Calculated properties

| Compound | Symmetry | Case | Theory | Remark | Result |
|---|---|---|---|---|---|
| Ti2ZrSe2Te4 | P3m1 | (0001) plane strained biaxially by -1.6% | r2SCAN+rVV10 | - | density of states within about 0.2 eV of the Fermi energy 0.488 states/eV per atom; elastic strain energy 4.944 meV per atom; average in-plane normal stress (+ tensile, − compressive) -1.829 GPa |
| Hf3AuN | Pm-3m | (110) plane strained biaxially by +1% | OFR2 | - | density of states within about 0.2 eV of the Fermi energy 0.528 states/eV per atom; elastic strain energy 2.861 meV per atom; average in-plane normal stress (+ tensile, − compressive) 2.992 GPa |
| ZnSn2HgSe4 | P2/m | - | DFT-r2SCAN | - | density of states within about 0.2 eV of the Fermi energy 0.252 states/eV per atom |
| TaMnNi5Rh | Pmmm | uniaxially strained by +1.6% along [010] | DFT (LDA) | - | density of states within about 0.2 eV of the Fermi energy 0.781 states/eV per atom; spin polarisation near the Fermi level 12.08 %; largest atomic spin magnetic moment 3.208 μ_B |
| Mn4Sb2AsP | P-3m1 | - | DFT-PBEsol | - | density of states within about 0.2 eV of the Fermi energy 0.816 states/eV per atom; spin polarisation near the Fermi level -37.77 %; G_VRH 32.42 GPa; Hill-averaged Young's modulus 87.91 GPa; C11 144.2 GPa; C12 71.71 GPa |
| Ba2WCuO6 | I4/mmm | - | WC | doubtful: the run may have ended in a false, metastable or unconverged electronic or spin state | density of states within about 0.2 eV of the Fermi energy 0.259 states/eV per atom; largest atomic spin magnetic moment 0.000 μ_B |
| Ti3S4Te2 | P-3m1 | - | optB88-vdW | - | density of states within about 0.2 eV of the Fermi energy 0.385 states/eV per atom |
| Hf2Nb2C3 | C2/m | - | DFT (LDA) | - | density of states within about 0.2 eV of the Fermi energy 0.311 states/eV per atom |
| Mg2Ni | I4/mcm | - | revTPSS | doubtful | density of states within about 0.2 eV of the Fermi energy 0.360 states/eV per atom |
| Cd2PbSiAs4 | I-42m | - | DFT-r2SCAN | - | density of states within about 0.2 eV of the Fermi energy 0.180 states/eV per atom |
| Sr2IrRhZn4 | Amm2 | shear strain of +2.25% between the [001] and [100] directions | DFT-HSE06 | - | density of states within about 0.2 eV of the Fermi energy 0.429 states/eV per atom; elastic strain energy 0.504 meV per atom; stress in shear 0.335 GPa |
| Ta2Cr3Fe | R-3m | - | DFT-r2SCAN | - | density of states within about 0.2 eV of the Fermi energy 0.724 states/eV per atom; spin polarisation near the Fermi level 28.82 %; largest atomic spin magnetic moment 2.372 μ_B |
| CuBeSe2 | I-42d | uniaxially strained by +0.5% along [110] | DFT-r2SCAN | - | density of states within about 0.2 eV of the Fermi energy 0.679 states/eV per atom; elastic strain energy 0.059 meV per atom; uniaxial tensile stress (negative in compression) 0.382 GPa |
| Pu2Pt2Sn | P4/mbm | - | HISS | - | density of states within about 0.2 eV of the Fermi energy 0.417 states/eV per atom; spin polarisation near the Fermi level 32.78 %; largest atomic spin magnetic moment 4.762 μ_B |
| ReRu3 | P6_3/mmc | - | WC | doubtful | density of states within about 0.2 eV of the Fermi energy 0.681 states/eV per atom |
| Mn2B | I4/mcm | uniaxially strained by -3% along [100] | WC | - | density of states within about 0.2 eV of the Fermi energy 0.842 states/eV per atom |